{"formula": "AuCu5", "sg": "P-62m, no. 189", "case": "(10-10) facet, 3.9 Å film", "xc": "GGA-PBEsol", "work function [eV]": 4.67}
{"formula": "SrNiSi2", "case": "(11-20) film, about 10 Å thick (on the ordered crystal's own axes), with Pd for the outermost Ni", "xc": "HSE", "work function [eV]": 3.44}
{"formula": "K3NiO2", "sg": "P42/mnm, no. 136", "case": "(100) facet, 12.0 Å film", "xc": "r2SCAN+rVV10", "work function [eV]": 2.05}
{"formula": "Mg4Ag5Bi", "sg": "P4/mmm, no. 123", "case": "(110) facet, 4.8 Å film", "xc": "r2SCAN+D4+SOC", "work function [eV]": 3.80}
{"formula": "SrPdP", "sg": "P63/mmc, no. 194", "case": "(11-20) facet, 8.2 Å film", "xc": "r2SCAN+SOC", "work function [eV]": 3.53}
{"formula": "Mg5Sn2", "sg": "Ibam, no. 72", "case": "(110) facet, 13.1 Å film", "xc": "r2SCAN+rVV10", "remark": "doubtful", "work function [eV]": 3.59}
{"formula": "Sr2Ag2Ge", "sg": "C2/c, no. 15", "case": "(010) facet, 6.0 Å film", "xc": "HSEsol", "work function [eV]": 2.84}
{"formula": "Ba2MgAu", "case": "(110) thin film, about 8 Å thick (on the ordered crystal's own axes), with Cu for the outermost Au", "xc": "HSE", "work function [eV]": 2.35}
{"formula": "TaV5C4", "sg": "C2/m, no. 12", "case": "(100) facet, 12.3 Å film", "xc": "r2SCAN+SOC", "work function [eV]": 4.40}
{"formula": "Y3PdZn2", "sg": "P4/mmm, no. 123", "case": "(110) facet, 7.5 Å film", "xc": "r2SCAN+SOC", "work function [eV]": 3.42}
{"formula": "CoNi3Cu2", "sg": "P4mm, no. 99", "case": "(110) facet, 5.2 Å film", "xc": "r2SCAN+rVV10", "work function [eV]": 4.73}
{"formula": "BaPt2GeBi", "sg": "P21/m, no. 11", "case": "(010) facet, 4.7 Å film", "xc": "HSE", "work function [eV]": 2.80}
{"formula": "TiNi2CuAl2", "sg": "Amm2, no. 38", "case": "(010) facet, 8.5 Å film", "xc": "r²SCAN", "work function [eV]": 4.53}
{"formula": "CaYIr", "case": "(110) film, about 7 Å thick, with La for the outermost Ca", "xc": "SCAN+rVV10", "work function [eV]": 3.24}
{"formula": "SbTeCl", "case": "neutral antisite Te on the Cl sublattice (TeCl) in a sheet, 36-atom cell", "xc": "DFT-LDA", "remark": "doubtful", "work function [eV]": 5.46}
{"formula": "MnFe3Co", "sg": "Imm2, no. 44", "case": "(100) facet, 3.6 Å film", "xc": "r²SCAN", "remark": "doubtful", "work function [eV]": 3.86}